formula & symmetry & case & functional & result \\
\hline
monoclinic Ti$_{3}$V$_{2}$C$_{5}$ & C2/m, no. 12 & neutral vanadium on the Ti site (site 2 of 2), 30-atom cell & GGA-PBEsol & density of states within about 0.4 eV of the Fermi energy 0.377 states/eV per atom \\
TaNb2WS2O6 & Cm & - & optPBE-vdW & density of states within about 0.4 eV of the Fermi energy 0.370 states/eV per atom \\
rhombohedral In$_{4}$N$_{2}$PAs & R3m, no. 160 & - & GGA-PBEsol & density of states within about 0.4 eV of the Fermi energy 0.112 states/eV per atom \\
tetragonal PtNi$_{4}$CuAl$_{6}$ & P4mm, no. 99 & neutral Al on the Ni site (Al$_{Ni}$) (site 1 of 4), 24-atom cell & GGA-PBEsol & density of states within about 0.4 eV of the Fermi energy 0.320 states/eV per atom \\
SrMg2Rh & R3m & Ca substituting for Mg (site 1 of 2), 1 in 16 & optPBE-vdW & density of states within about 0.4 eV of the Fermi energy 0.513 states/eV per atom \\
δ′-NbN & P63/mmc & Pb substituting for Nb, 1 in 18 & mBEEF & density of states within about 0.4 eV of the Fermi energy 0.245 states/eV per atom \\
Rb2LiCdF6 & Fm-3m & Mg substituting for Li, 1 in 4 & BEEF-vdW & density of states within about 0.4 eV of the Fermi energy 0.663 states/eV per atom \\
C15 TiCo$_{2}$ & Fd-3m, no. 227 & - & GGA-PBEsol & density of states within about 0.4 eV of the Fermi energy 1.404 states/eV per atom; max. atomic spin moment m$_{s}$ 0.000 μ_B \\